{"formula": "film of tetragonal Pt₂Si(100) on monoclinic Gd₃BiO₃(100)", "xc": "r2SCAN+rVV10 with HSE06 band edges", "remark": "this method failed a lab check: a barrier's change between two metals on one substrate; 4f levels left out", "n-type Schottky barrier height [eV]": 1.09, "p-type Schottky barrier height [eV]": -0.467}
{"formula": "single-layer MoS₂ contacted by RhTe₂", "xc": "r2SCAN+rVV10 with HSE06 band edges", "remark": "this method failed a lab check: a barrier's change between two contacts, against spectra", "n-type Schottky barrier height [eV]": 0.781, "p-type Schottky barrier height [eV]": 1.30}
{"formula": "film of tetragonal YB₄(001) on monoclinic ScNbO₄(010)", "xc": "r2SCAN+rVV10 with HSE06 band edges", "remark": "this method failed a lab check: a barrier's change between two metals on one substrate", "n-type Schottky barrier height [eV]": 0.403, "p-type Schottky barrier height [eV]": 4.73}
{"formula": "monolayer MoSSe (Se side down) on TiSe2", "xc": "r2SCAN+rVV10 with HSE06 band edges", "remark": "this method failed a lab check: a barrier's change between two contacts, against spectra", "n-type Schottky barrier height [eV]": 1.68, "p-type Schottky barrier height [eV]": 0.266}
{"formula": "film of orthorhombic Ta₃S₂(010) on cubic ZrCoBi(110)", "xc": "r2SCAN+rVV10 with HSE06 band edges", "remark": "this method failed a lab check: a barrier's change between two metals on one substrate", "n-type Schottky barrier height [eV]": 0.362, "p-type Schottky barrier height [eV]": 0.933}
{"formula": "single-layer MoSSe (S side down) contacted by Zr(0001)", "xc": "r2SCAN+rVV10 with HSE06 band edges", "remark": "the sheet didn't stay whole; this method failed a lab check: a barrier's change between two contacts, against spectra", "n-type Schottky barrier height [eV]": 0.783, "p-type Schottky barrier height [eV]": 1.16}
{"formula": "LaSi on Si(001)", "xc": "r2SCAN with HSE06 band edges", "n-type Schottky barrier height [eV]": 0.222, "p-type Schottky barrier height [eV]": 0.897}
{"formula": "Yb3Si5 on GaAs(001)", "xc": "r2SCAN with HSE06 band edges", "remark": "this method failed a lab check: a barrier's change between two contacts on one III–V crystal; this method failed a lab check: a barrier's change between two nitrides or other such compounds on Si or Ge", "n-type Schottky barrier height [eV]": 0.206, "p-type Schottky barrier height [eV]": 1.02}